Within PET-MAD-S 1.6 (machine-learned potential), In3PAs2 (Imm2) (remark: without LO-TO splitting) is found to have a highest phonon wavenumber at q = 0 (without LO–TO splitting) of 305 cm-1.
PdNi2Si4 (R-3m) was studied in PBEsol (remark: without LO-TO splitting), where its highest phonon wavenumber at q = 0 (without LO–TO splitting) equals 389 cm-1.
Mo2SSe2Te (C2/m) was studied in PET-MAD-S 1.6+D3(BJ) (machine-learned potential) (remark: without LO-TO splitting), where its highest phonon wavenumber at q = 0 (without LO–TO splitting) equals 384 cm-1.
Within PET-OMAD-S (machine-learned potential), MoRuAl4 (Cmmm) (remark: without LO-TO splitting) is found to have a highest phonon wavenumber at q = 0 (without LO–TO splitting) of 369 cm-1.
Within PBEsol, Sr6AlSb2 (P-62m) (remark: without LO-TO splitting) is found to have a highest phonon wavenumber at q = 0 (without LO–TO splitting) of 209 cm-1.
Sr2RhGa6 (P-3m1) was studied in PET-MAD-S 1.6 (machine-learned potential) (remark: without LO-TO splitting), where its highest phonon wavenumber at q = 0 (without LO–TO splitting) equals 198 cm-1.
CoCu2Al (R3m) was studied in PBEsol (remark: without LO-TO splitting), where its highest phonon wavenumber at q = 0 (without LO–TO splitting) equals 343 cm-1.
Within PBEsol, Ni2AgIn2 (P-3m1) (remark: without LO-TO splitting) is found to have a highest phonon wavenumber at q = 0 (without LO–TO splitting) of 231 cm-1.
Ta3WMn2 (P4/mmm) was studied in MACE-MPA-0 (machine-learned potential) (remark: without LO-TO splitting), where its highest phonon wavenumber at q = 0 (without LO–TO splitting) equals 256 cm-1.
ZnGa4Al5 (P2/m) was studied in PBEsol (remark: without LO-TO splitting), where its highest phonon wavenumber at q = 0 (without LO–TO splitting) equals 244 cm-1.
Within Stillinger-Weber (force field), Cd4ZnSTe4 (R3m) (remark: without LO-TO splitting) is found to have a highest phonon wavenumber at q = 0 (without LO–TO splitting) of 337 cm-1.
Within PBEsol, In2Ga3N3As2 (Cm) (remark: without LO-TO splitting) is found to have a highest phonon wavenumber at q = 0 (without LO–TO splitting) of 587 cm-1.
YAuSi (P-62m) was studied in PBEsol (remark: without LO-TO splitting), where its highest phonon wavenumber at q = 0 (without LO–TO splitting) equals 304 cm-1.
Pt7Ag4 (C2/m) was studied in PET-OMAD-S (machine-learned potential) (remark: without LO-TO splitting), where its highest phonon wavenumber at q = 0 (without LO–TO splitting) equals 197 cm-1.
Within PET-OMat-S (machine-learned potential), Hf2MnIr (P4/mmm) (remark: without LO-TO splitting) is found to have a highest phonon wavenumber at q = 0 (without LO–TO splitting) of 231 cm-1.
Within PET-OMat-S (machine-learned potential), Sc4Ag2InAl (R-3m) (remark: without LO-TO splitting) is found to have a highest phonon wavenumber at q = 0 (without LO–TO splitting) of 263 cm-1.
Within PBEsol, Sc2PdAg (Fm-3m) (remark: without LO-TO splitting) is found to have a highest phonon wavenumber at q = 0 (without LO–TO splitting) of 228 cm-1.
Within PBEsol, FeCo3Ni4 (R3m) (remark: without LO-TO splitting) is found to have a highest phonon wavenumber at q = 0 (without LO–TO splitting) of 303 cm-1.
Within WC, Sr3Ca4 (I4/mmm) (remark: without LO-TO splitting) is found to have a highest phonon wavenumber at q = 0 (without LO–TO splitting) of 158 cm-1.
LaIn3Bi2 (C2/c) was studied in PET-OMat-S (machine-learned potential) (remark: without LO-TO splitting), where its highest phonon wavenumber at q = 0 (without LO–TO splitting) equals 125 cm-1.
Within PBEsol, Ti4TaRu5 (P4/mmm) (remark: without LO-TO splitting) is found to have a highest phonon wavenumber at q = 0 (without LO–TO splitting) of 357 cm-1.
Within PBEsol, Sc5CoNi4 (P4/mmm) (remark: without LO-TO splitting) is found to have a highest phonon wavenumber at q = 0 (without LO–TO splitting) of 298 cm-1.
CaLaZnIn (F-43m) was studied in PET-OMAD-S (machine-learned potential) (remark: without LO-TO splitting), where its highest phonon wavenumber at q = 0 (without LO–TO splitting) equals 164 cm-1.
Within PBEsol, NiPtO3 (R-3) (remark: not the ground state; without LO-TO splitting) is found to have a highest phonon wavenumber at q = 0 (without LO–TO splitting) of 601 cm-1.
Within PET-OMat-S (machine-learned potential), CaPb4S5 (Immm) (remark: without LO-TO splitting) is found to have a highest phonon wavenumber at q = 0 (without LO–TO splitting) of 238 cm-1.
Ba5O4 (I4/m) was studied in MACE-MPA-0 (machine-learned potential) (remark: without LO-TO splitting), where its highest phonon wavenumber at q = 0 (without LO–TO splitting) equals 239 cm-1.
Within PBEsol, La4Pd2Sn5 (C2/m) (remark: without LO-TO splitting) is found to have a highest phonon wavenumber at q = 0 (without LO–TO splitting) of 188 cm-1.
Within CHGNet 0.3.0 (machine-learned potential), ScVO3 (R-3) (remark: without LO-TO splitting) is found to have a highest phonon wavenumber at q = 0 (without LO–TO splitting) of 542 cm-1.
KFeCl4 (P2_1/c) was studied in PBEsol (remark: without LO-TO splitting), where its highest phonon wavenumber at q = 0 (without LO–TO splitting) equals 387 cm-1.
Within PBEsol, Mn2TiS4 (C2/m) (remark: without LO-TO splitting) is found to have a highest phonon wavenumber at q = 0 (without LO–TO splitting) of 367 cm-1.
Within PBEsol, MgAgSn (I4/mmm) (remark: without LO-TO splitting) is found to have a highest phonon wavenumber at q = 0 (without LO–TO splitting) of 217 cm-1.
Within MACE-MPA-0+D3(BJ) (machine-learned potential), ordered In0.5Al0.5Cl3 (C2) (remark: without LO-TO splitting) is found to have a highest phonon wavenumber at q = 0 (without LO–TO splitting) of 351 cm-1.